Calculated properties

| compound | space group | case | functional | remark | result |
|---|---|---|---|---|---|
| Cu | Fm-3m | H adatom on the (111) surface, unreconstructed, with the B step (close-packed, with a triangular microfacet), on the vicinal (332) surface with terraces 11.7 Å wide, one H per 7.6 Å of step, with H at the step, bonded to 2 Cu of the step's foot, 1 Cu of the terrace and 1 Cu of the step's edge | DFT (PBEsol) | not checked against measurements; on a coarse k-mesh; may be a saddle | energy relative to the most stable step site 0.19 eV |
| Cu(hfac)(vtms) adsorbed on Al-terminated θ-CuAl2(001) precovered with 21.9 Cu per nm² | - | 1.83 nm² cell, hfac: hexafluoroacetylacetonate, vtms: vinyltrimethylsilane, SiC5H12 | optB88-vdW//rev-vdW-DF2 | the same calculation in rev-vdW-DF2 missed its lab check on clean surfaces; the surface itself rearranges; the layer rearranges into a lower form than its reference; it may split as it lands; the layer is metastable; it binds differently on the clean surface | ΔΔE_ads vs. clean surface (positive = weaker binding) 1.35 eV |
| amorphous InGaZnO4 with a low mass density of 5.53 g cm⁻³ | - | O atom (bonded to 1 In and 3 Zn; 3.32 Å from the defect) at interstitial H (charge +1; as a hydroxyl; nearest metals In at 2.6 Å, In at 2.6 Å, Zn at 2.8 Å, Ga at 3.0 Å and Ga at 3.0 Å) | r2SCAN meta-GGA | such values missed their lab check; a learned potential made the glass | ¹⁷O NMR quadrupolar coupling parameter C_Q 3.09 MHz; asymmetry parameter of the nuclear quadrupole interaction 0.83 |
| ZrO2 | P42/nmc | Ni-on-Zr substitution | r2SCAN meta-GGA | - | local magnetic moment on the Ni atom in charge state +6, within its PAW sphere 0.11 μ_B; local magnetic moment on the Ni atom in charge state +5, within its PAW sphere 0.02 μ_B; local magnetic moment on the Ni atom in charge state -1, within its PAW sphere 1.98 μ_B; local magnetic moment on the Ni atom in charge state -2, within its PAW sphere 1.69 μ_B; local magnetic moment on the Ni atom in charge state -3, within its PAW sphere 0.93 μ_B |
| step in which adsorbed CCHCHCCHCHC and adsorbed O react to give adsorbed CCHCHCCHCC and adsorbed OH on Rh(211) | - | - | optB88-vdW//rev-vdW-DF2 | not checked against measurements | ΔE of reaction with adsorbates at infinite separation 0.63 eV |
| OH-terminated α-quartz SiO2(0001) with 9.7 OH nm⁻² as geminal silanols | - | O atom (bonded to O and Si of the surface) of adsorbed atomic O, θ = 0.70 nm⁻² | PBEsol ΔSCF on r2SCAN+rVV10 geometries | not checked against measurements; at best metastable, as a reacted form is lower; a bond of the surface opens; less sure, as electrons probably drifted into a level that the hole pulls down | O 1s core-level shift with respect to O bound to 2 H atoms in gaseous H2O -0.96 eV |
| SiCl4 adsorbed on a free monolayer of MoS2 | - | coverage 0.72 per nm², intact | rev-vdW-DF2//r2SCAN+rVV10 | not checked against measurements | adsorption energy (negative if bound) -0.37 eV |
| bixbyite In2O3 | - | Be-on-In substitution, Be_In with charge -1, C2 host site, relaxed off-site configuration, phonon scattering by free carriers ignored | HSE06 (partly with r2SCAN force constants) + T-matrix and Boltzmann transport | the same calculation in r2SCAN missed its lab check on dopants that give free carriers; the defect's scattering is probably a little low | number density of defects degrading the 300 K lattice thermal conductivity by 10% 6.1e+19 cm⁻³ |
| ferroelectric orthorhombic HfO2 | - | Cr interstitial | r2SCAN with HSE06 band edges | a lower state may be missing; less sure for a partly filled d or f shell; an unsure finite-size correction; the carriers may be the host's own; a charge may not be stable; the host's gap may be too narrow | E(5+/4+) - E_VBM 0.48 eV; E_CBM - E(5+/4+) 5.60 eV |
| B2H6 adsorbate on hexagonal La2O3(0001) bearing 10.0 OH per nm² from hydroxylation | - | molecular adsorption, coverage 0.83 nm⁻² | r2SCAN+rVV10 | one of several forms of this termination; the surface is metastable, as it has a lower form; at best metastable, as a reacted form is lower in r2SCAN+rVV10 | Bader charge on the adsorbate (net, positive for electron loss) -0.02 e; adsorption-induced change in vacuum level, ΔE_vac 0.11 eV |
| ferroelectric LiTaO3 | R3c | Mo-on-Li substitution | DD-RSH-CAM | - | 0–0 transition energy for electron capture starting from charge state +4 3.35 eV; reorganization energy for electron capture by the q = +4 defect 1.25 eV; average phonon energy for electron capture in charge state +4 84 meV; S (Huang–Rhys, lower bound) for e⁻ capture at q = +4 14.9; classical barrier height Eb for radiationless electron capture at defect charge +4 0.88 eV; vertical emission energy for radiative electron capture by the +4 state 2.10 eV |
| monoclinic HfO2(010) between TiN(001) electrodes with 3.7 more O per nm² | - | interstitial F (2.6 Å into the monoclinic HfO2(010) from the electrode's outer plane; nearest its centre are F at 0.0 Å, Hf at 2.0 Å and Hf at 2.1 Å) in a stack | PBEsol on r2SCAN geometries | atoms' shifts narrowly missed their lab check; one small model of the interface; includes a wider rearrangement of the stack | defect-induced initial-state Ti 2p core-level shift for one atom 3.4 Å from the defect center 0.05 eV; defect-induced initial-state Hf 4f core-level shift for one atom 3.4 Å from the defect center -0.05 eV; defect-induced initial-state Hf 4f core-level shift for one atom 3.5 Å from the defect center 0.03 eV |